First-principles data

We ran CCSD(T)//ωB97X-D3(BJ) on the gas-phase ion-pair dissociation e⁻ + AlF2Cl → AlFCl⁺ + F⁻ + e⁻ (remark: not checked against measurements) and found that its thermochemical threshold energy at 0 K is 11.53 eV.
We ran DFT (r2SCAN) on Zn on Zr's site in Pb2ZrTiO6 (R3m) and found that its unpaired electrons (charge -1) is 1 and its unpaired electrons (charge -2) is 0.0.
When interstitial Cr in Si2ON2 (Cmc21) is calculated with hybrid DFT (HSE06) (remark: a lower state may be missing; a further charge may be stable; this method missed its lab check), the highest stable charge is 2 e and the lowest stable charge is -3 e.
We ran binary-encounter-Bethe (BEB) theory on Hartree-Fock orbitals with an ωB97M-V threshold on gaseous (CF3)2CHOH (name: hexafluoroisopropanol) and found that its peak total electron-impact ionization cross section is 11.3 Å².
We ran hybrid DFT (HSE06) on the point defect B_C in 4H-silicon carbide (k configuration on the C sublattice, M(q = +1) = 2 μ_B, M(q = 0) = 1 μ_B) (remark: the carrier changes its orbital on the way; such barriers missed their lab check, and real ones can be far lower) and found that its classical capture barrier from the configuration-coordinate curves (hole capture at charge 0) is 0.04 eV and its Marcus capture barrier (hole capture at charge 0) is 0.04 eV.
When a pair of neutral P and W atoms in vacuum (lowest electronic state obtained, classical binary collision, repulsive part of the potential only, energy in the centre-of-mass frame) is calculated with scalar-relativistic LDA (remark: not checked against measurements), the momentum-transfer cross section (at 100 eV) is 3.92 Å², the momentum-transfer cross section (at 300 eV) is 2.44 Å², the momentum-transfer cross section (at 1000 eV) is 1.28 Å² and the momentum-transfer cross section (at 3000 eV) is 0.659 Å².
We ran ωB97X-D3(BJ) on the gas-phase oxidative addition RhCl(CO)2 + SiH4 → RhH(SiH3)Cl(CO)2 and found that its Hirshfeld charge on the Rh in the product is 0.19 e.
We ran optB86b-vdW on r2SCAN geometries on dissolved Cu in W2C (P-31m) (rich limits set by the pure elements or spontaneous vacancies, ignoring other compounds) (remark: the same calculation in r2SCAN missed its lab check) and found that its equilibrium activation energy of diffusion by W vacancies, from its most stable site (W-rich) is 4.29 eV and its equilibrium activation energy of diffusion by W vacancies, from its most stable site (C-rich) is 4.21 eV.
When CpH adsorbed on α-cristobalite SiO2(101) with 4.9 single silanols per nm² (0.61 intact molecules per nm²) is calculated with r2SCAN+rVV10 (remark: this method missed its lab check), the adsorption energy (negative if bound) is -0.55 eV.
We ran hybrid DFT (HSE06) on the point defect Si_i in beta-silicon nitride (#176) (charge +3, spin 1/2, about Cs symmetry, nucleus: N with 3 Si at 1.74 to 1.76 Å, 1.74 Å from the atom with the most spin) and found that its isotropic ¹⁴N hyperfine coupling a is 10.6 MHz, its axial ¹⁴N hyperfine coupling b (A∥ = a + 2b) is 8.27 MHz, its quadrupole coupling eQVzz/h of ¹⁴N is -1.70 MHz, its field-gradient asymmetry η is 0.20, its net spin on the atom (in its Voronoi cell) is 0.143 electrons and its net s spin on the atom (in its PAW sphere) is 0.006 electrons.
When Sb on Si's site at the stacking fault on (110) in tungsten disilicide (#139) (R = 1/4[1-11]) is calculated with DFT (r2SCAN) (remark: not checked against measurements), the segregation energy (on the site nearest the fault plane, negative if bound) is 0.318 eV and the segregation energy (on the lowest site near the fault, negative if bound) is 0.040 eV.
We ran DFT (r2SCAN) on an O atom (bonded to 2 In and 1 Zn; 3.21 Å from the defect) at interstitial H (charge +1; as a hydroxyl; nearest metals Zn at 2.7 Å, Zn at 2.7 Å, Zn at 2.7 Å, Zn at 3.5 Å and In at 3.8 Å) in low-density amorphous structure of InGaZnO4 at 5.24 grams per cubic centimetre (remark: not checked against measurements; a learned potential made the glass; without the cell's charged background, about 0.2 eV higher per unit of positive charge; with the core hole its sign may differ) and found that its initial-state O 1s binding-energy shift (relative to its element's mean in the defect-free film) is -0.04 eV and its initial-state O 1s binding-energy shift (relative to the same atom without the defect) is 0.18 eV.
When P21/c HfO2 with 3.12% of the cations replaced by Al and 3.12% by Nb (cell and ions relaxed to zero stress, single Hf30AlNbO64 SQS cell) is calculated with hybrid DFT (HSE06) (remark: not checked against measurements), the calculated band gap (counting any defect levels) is 4.61 eV.
We ran LDA on r2SCAN+rVV10 geometries on an isolated slab of 8 cation layers cleaved from bulk α-Al2O3 (corundum, R-3c) along the (0001) plane (indices for (a, b, c) = (4.8, 4.8, 13.0) Å, substitutional NH on O sites, 1 per 20 Å² on each side) (remark: not checked against measurements; sensitive to the arrangement of H) and found that its magnitude of the difference between its faces' vacuum levels is 0.00 eV.
When a (20-21)-oriented surface of vanadium disilicide (#180) (outer planes as cut: VSi2/VSi2/Si/VSi at depths of 0.0/0.6/1.2/1.3 Å) is calculated with optB88-vdW//rev-vdW-DF2 (remark: not checked against measurements), the work function is 4.55 eV. Experiment gives VSi2 (P6222) a work function of 3.2 eV (298 K).
When the B_Si–Cr_i pair in c-silicon (charge +1, spin 2, about Cs symmetry, nucleus: Si with 4 Si at 2.35 to 2.45 Å and 1 Cr at 2.50 Å, 2.5 Å from the atom with the most spin) is calculated with hybrid DFT (HSE06) (remark: the isotropic part lacks core polarization), the principal ²⁹Si hyperfine value (smallest in size) is 5.26 MHz, the principal ²⁹Si hyperfine value (middle in size) is 6.94 MHz and the principal ²⁹Si hyperfine value (largest in size) is 8.81 MHz.
We ran HSE06-D3(BJ)//r2SCAN+rVV10 on the reaction AlCH3(g) → AlCH3* (adsorption of a growth species) on bare GaN(11-20) (1.14 nm² supercell) (remark: its k-points omit Γ, so the gap may be too wide) and found that its calculated gap of the thin slab with its surface states (before adsorption) is 3.94 eV, its highest occupied level of the slab (before adsorption, relative to vacuum) is -6.65 eV, its lowest unoccupied level of the slab (before adsorption, relative to vacuum) is -2.70 eV, its calculated gap of the thin slab with its surface states (with the molecule adsorbed) is 3.26 eV, its highest occupied level of the slab (with the molecule adsorbed, relative to vacuum) is -5.41 eV and its lowest unoccupied level of the slab (with the molecule adsorbed, relative to vacuum) is -2.16 eV.
We ran rev-vdW-DF2 on r2SCAN+rVV10 geometries on one He atom in Si46N32C26H28 model of a-SiCN:H at 21 at% H (min.-energy site, 1 cell, d(center–nearest atom) = 2.19 Å in pristine glass, min. contact d(He···H) = 2.20 Å) (remark: not checked against measurements; the glass is a bond-switching model) and found that its solution energy (from the free gas, negative if bound) is -0.01 eV.
We ran ωB97M-V/SMD//B3LYP-D4 with no outer waters and a literature proton hydration energy on the aqueous equilibrium [Mo(H2O)6]³⁺ ⇌ [Mo(OH)(H2O)5]²⁺ + H⁺ (remark: this method missed its lab check; the method's mean absolute error on like measurements is 4.1 log units) and found that its pKa at 25 °C is -2.7 and its standard Gibbs energy of reaction at 25 °C is -15.7 kJ/mol.
When rock salt ZnO with uncompensated vacancies on 6.25% of the O sites (stress-free, Zn48O45 cell) is calculated with HSE06 on r2SCAN+rVV10 geometries (remark: the same calculation in r2SCAN+rVV10 missed its lab check; an electronic state is unsure), the energy relative to the wurtzite phase is 280.5 meV per formula unit.
When the elementary step COOH* + * → COH* + O* on W(110) is calculated with optB88-vdW//rev-vdW-DF2 (remark: the same calculation in rev-vdW-DF2 missed its lab check), the activation barrier from the adsorbed reactant is 0.23 eV.
We ran DFT (r2SCAN) on interstitial N (N_i) diffusion in purple plague (#225) (highest-energy TS for 3D migration, N coordination: 2 Al + 1 Au) and found that its Bader charge of N is -1.83 e and its Bader volume of N is 15.2 Å³.
When the decomposition of *CH2CCCCH2 to *CH2CC and *CH2C over ScSi(010) terminated by both Sc and Si (lattice constants c < a < b) is calculated with RPBE//rev-vdW-DF2 (remark: not checked against measurements), the reaction energy (each species adsorbed separately) is 0.38 eV.
We ran LAK on a stack of monoclinic HfO2(010) between Pt(111) electrodes (interface 2) (remark: one small model of the interface; run without spin; the same calculation in HSE06 failed its lab check) and found that its electron barrier from the Fermi level to the oxide's CBM is 2.23 eV.